Calculated properties

gaseous IrOI, name: iodooxoiridium by binary-encounter-Bethe (BEB) theory on G0W0 levels//ωB97X-D3(BJ) (remark: not checked against measurements; a ground state's spin is unsure; spin-contaminated) => 10 eV total electron ionisation (EI) cross-section 0.116 Å², 12 eV total electron ionisation (EI) cross-section 1.04 Å², 15 eV total electron ionisation (EI) cross-section 2.94 Å², 20 eV total electron ionisation (EI) cross-section 5.89 Å², 30 eV total electron ionisation (EI) cross-section 9.57 Å², 50 eV total electron ionisation (EI) cross-section 12.3 Å²
Ge-H scission by NH₂O⁻ (aq., GeH₂(SiH₃)-H cluster for SiGe), extra explicit waters: 3, etchant: 1 M, mechanism: associative by ωB97M-V/SMD//B3LYP-D4 (remark: this method missed its lab check; ωB97M-V's barriers for Ge and SiGe are far above those from measured etch rates) => contribution of the gas-phase electronic energy to Δ‡G at T = 25 °C 50.2 kJ mol⁻¹, continuum solvation contribution to the Gibbs energy of activation at 25 °C 26.7 kJ mol⁻¹, ΔZPE term of the free-energy barrier ΔG‡ at 25 °C -3.8 kJ mol⁻¹, finite-temperature enthalpy correction to the Gibbs free energy barrier (without ZPVE) at 25 °C 0.3 kJ mol⁻¹, entropic component of the activation free energy (−TΔS, 25 °C) 49.3 kJ mol⁻¹
Si₂H₆* → SiH₃SiH₂* + H*, Co/Si-terminated CoSi(100), 0.6 iPr-dad nm⁻² precoverage, 1.56 nm² cell, iPr-dad: 1,4-diisopropyl-1,4-diazabutadiene by optB88-vdW//rev-vdW-DF2 (remark: not checked against measurements; it may split as it lands) => reaction energy with each species adsorbed separately -0.53 eV
Mo₃Si(110) surface reaction SiHCl₃* → SiHCl₂* + Cl* (Si-terminated slab, 8.9 at./nm² of preadsorbed Si), surface cell area 1.35 nm² by optB88-vdW//rev-vdW-DF2 (remark: the same calculation in rev-vdW-DF2 missed its lab check on clean surfaces' barriers) => activation energy from the adsorbed reactant 0.75 eV, reverse barrier height, E_b,rev, from products at infinite separation on the surface 1.53 eV, E_TS − E(gas-phase reactant) 0.15 eV
gas-phase oxidative addition of HF to Rh(Me-amd)(CO) to give RhH(Me-amd)F(CO), Me-amd: N,N'-dimethylacetamidinate by ωB97M-V//ωB97X-D3(BJ) => Eckart transmission coefficient for the highest-energy transition state at 100 °C 1.9, Eckart transmission coefficient for the highest-energy transition state at 200 °C 1.5, Eckart transmission coefficient for the highest-energy transition state at 300 °C 1.3, Eckart transmission coefficient for the highest-energy transition state at 400 °C 1.2
reaction Cu(acac)2(g) + 2 Al(CH3)3(g) → Cu(s) + 2 Al(acac)(CH3)2(g) + 2 CH3(g), acac: acetylacetonate by RPBE//rev-vdW-DF2 (remark: this method missed its lab check, putting depositions too far uphill) => ΔE_rxn (electronic) -1.30 eV, ΔG_rxn (200 °C, each gas at 1 bar) -1.88 eV, ΔG_rxn (300 °C, each gas at 1 bar) -1.97 eV, ΔG_rxn (400 °C, each gas at 1 bar) -2.07 eV
single Pb atom on freestanding monolayer 1H-MoSe₂ with a V_Mo defect, landing site, 80 atoms in the sheet supercell by HSE06+rVV10 on r2SCAN+rVV10 geometries => absolute HOMO level on the vacuum scale, atom side -5.29 eV, ε_LUMO relative to E_vac on the atom's side -4.49 eV
Me-amd adsorbed on Ru(10-15) precovered with 3.0 O per nm², 1.35 nm² cell, Me-amd: N,N'-dimethylacetamidinate by rev-vdW-DF2 => minimum adsorbate–surface N–Ru distance 2.04 Å, max. C-N bond length (adsorbate) 1.46 Å, intra-adsorbate C–C bond length 1.51 Å
Hf₀.₂₅Zr₀.₇₅O₂:Mg (Pca2₁, 6.25% cation-site substitution, 3.12% of O sites vacant for charge balance), stress-free cell, one SQS of composition Zr₂₃Hf₇Mg₂O₆₂, uniform +P to -P reversal, polar ↔ spacer layers by r2SCAN+rVV10 (remark: not checked against measurements) => ΔE_sw (switching barrier) 46.0 meV per formula unit, reaction energy of polarization switching, E_final − E_initial, without dopant rearrangement 37.0 meV per formula unit, spontaneous polarization P_s (half the switched charge along c) 44.8 μC/cm2
Ru(CH₂CHCH₂)₂(cod)(g) + AlCl₃(g) → Ru(CH₂CHCH₂)(cod)Cl(g) + Al(CH₂CHCH₂)Cl₂(g), cod: 1,5-cyclooctadiene by transition-state theory with Eckart tunneling on ωB97M-V//ωB97X-D3(BJ) (remark: not checked against measurements; in ωB97M-V at 300 °C it's limited by the products' separation, so only an upper bound) => log₁₀ of the second-order rate constant (cm³ molecule⁻¹ s⁻¹) in the infinite-pressure limit at 100 °C -24.3, log₁₀ of the second-order rate constant (cm³ molecule⁻¹ s⁻¹) in the infinite-pressure limit at 200 °C -20.5, log₁₀ of the second-order rate constant (cm³ molecule⁻¹ s⁻¹) in the infinite-pressure limit at 300 °C -18.1, log₁₀ of the second-order rate constant (cm³ molecule⁻¹ s⁻¹) in the infinite-pressure limit at 400 °C -16.6
In-Zn-O in the amorphous phase (In:Zn at. ratio 1:2), O atom (bonded to 4 Zn; 3.10 Å from the defect) at an O vacancy holding one H (charge +1; as H on metal; the missing O was bonded to 4 Zn; nearest metals Zn at 1.9 Å, Zn at 1.9 Å, Zn at 2.0 Å, Zn at 2.5 Å and Zn at 3.5 Å) by LAK on r2SCAN geometries (remark: such values missed their lab check; a learned potential made the glass; the sign means little, as η is near 1) => ¹⁷O quadrupole coupling C_Q (eQV_zz/h) -1.87 MHz
In-Ga-O in the amorphous phase (In:Ga at. ratio 1:1), Ga atom (bonded to 4 O; 2.92 Å from the defect) at interstitial H (charge -1; as a hydroxyl; nearest metals Ga at 2.6 Å, In at 2.7 Å, In at 2.9 Å, In at 2.9 Å and Ga at 2.9 Å) by r2SCAN meta-GGA (remark: such values missed their lab check; a learned potential made the glass; metals trap two of the electrons, and in HSE06 such forms are almost never as stable as charge +1) => quadrupole interaction constant C_Q of the ⁷¹Ga nucleus -34.3 MHz, asymmetry η_Q of the quadrupole coupling tensor 0.63
the aqueous cleavage of the Ga-As bond of Ga(OH)2(H2O)-AsH2 (a cluster model of GaAs) by HF, no further explicit waters, etchant at 1 mol/L, a path on which the metal first binds the new group by LC-ωPBE-D3(BJ)/SMD//B3LYP-D4 (remark: this method missed its lab check; includes the metal's uptake of water; the metal may hold too few waters) => G(reactant complex) − G(separated reactants) at 25 °C -11.4 kJ mol⁻¹, free energy of activation for the first step (Ga–F bond formation with Ga–O bond scission and H transfer) measured from the separated reactants at 25 °C 22.9 kJ mol⁻¹, ΔG(INT1) at 25 °C relative to separated reactants (scissile bond intact, incoming non-water ligand coordinated to the metal) -36.2 kJ mol⁻¹, ΔG(TS2, 2 H transfers) vs. separated reactants at 25 °C 36.1 kJ mol⁻¹, second-intermediate free energy referenced to the free reactants (bond not yet broken, entering group other than water bonded to the metal, 25 °C) -29.8 kJ mol⁻¹, ΔG_PC relative to isolated reactants (T = 25 °C) -22.7 kJ mol⁻¹
amorphous H₁₂Si₁₀₈ (a-Si:H, 10 at.% H), reaction Si-Si + CH3OH → Si-OCH3 + H-Si of one molecule with one Si-Si bond, at one 2.43 Å bond picked for a low product, with the attacked Si bonded to 4 Si, and the leaving Si to 4 Si at angles of 62°, 91° and 119° to the bond by r2SCAN on r2SCAN+rVV10 geometries (remark: not checked against measurements; a learned potential made the glass; some cells of the glass have a lower form) => energy of the pre-reaction complex relative to the gas-phase molecule and the bare glass 1.91 eV
pre-reaction complex of the gas-phase abstraction Ta(N(CH₃)₂)5 + H → Ta(CH₃NCH₂)(N(CH₃)₂)4 + H₂, 2S+1 = 2 by r2SCAN-D4//ωB97X-D3(BJ) (remark: not checked against measurements) => 298 K enthalpy referenced to the isolated reactants -71.0 kJ mol⁻¹
the reaction W(CH3)6* → W(CH3)5* + CH3* on Si-terminated tetragonal WSi2(112) precovered with 6.4 Cl per nm², 1.24 nm² cell by harmonic transition-state theory on r2SCAN+rVV10//rev-vdW-DF2 (remark: the same calculation in rev-vdW-DF2 missed its lab check on clean surfaces' barriers; the layer has a lower arrangement that the search missed; the surface itself rearranges; the layer rearranges into a higher form than its reference, and a lower one may exist; may include a further rebuilding of the surface; any barrier to entering the layer is left out; no saddle, as the path falls straight to the products; may be too fast, as any rise to the separated fragments isn't counted; further bonds break past the saddle) => log10 of the reactive sticking coefficient at 300 °C, neglecting site blocking by the layer -1.1